Computed values

1. BaPt2Sb (R-3m): r2SCAN+rVV10 bulk modulus 78 GPa
2. Ra3AlO5 (I4/mcm): r2SCAN meta-GGA mean Bader charge (Ra) 1.60 e, mean Bader charge (Al) 2.53 e, mean Bader charge (O) -1.47 e
3. Sr5V3O13 (P6_3/m): r2SCAN meta-GGA distance to the next valence band of its spin 0.00 eV
4. Y4Se2S (R-3m): r2SCAN+rVV10 volume 24.7 Å³/atom
5. Ca3Zn2Sn3 (Cmcm): r2SCAN meta-GGA nearest neighbours (Zn–Sn) 2.73 Å, nearest neighbours (Ca–Zn) 3.24 Å, nearest neighbours (Ca–Sn) 3.27 Å
6. SrPdAu4In (I-4m2): r2SCAN meta-GGA states at Fermi level with spin-orbit coupling 0.45 per eV per atom
7. RbIBr (I4/mmm): r2SCAN+rVV10 nearest neighbours (I–I) 2.82 Å, nearest neighbours (I–Br) 3.11 Å, nearest neighbours (Rb–Br) 3.40 Å
8. hurlbutite (CaBe2(PO4)2): r2SCAN meta-GGA mean Bader basin volume (Ca) 12.4 Å³, mean Bader basin volume (Be) 1.3 Å³, mean Bader basin volume (P) 2.7 Å³, mean Bader basin volume (O) 15.2 Å³
9. ordered ScBr0.5Cl1.5 (C2/m): r2SCAN+rVV10 energy above hull 31 meV/atom, cohesive energy 4.44 eV/atom, density 3.23 g/cm³
10. Ca2Pd3GaSi4 (P-4m2): r2SCAN meta-GGA energy of formation -0.68 eV/atom
11. LaMg6Ag4 (P-6m2): r2SCAN meta-GGA bulk modulus 56 GPa
12. Ga3AsTe3 (Cm): r2SCAN+rVV10 absorption of a small sphere in water (400 to 700 nm) 5.8 μm²/μm³, absorption of a small sphere in water (700 to 1350 nm) 0.97 μm²/μm³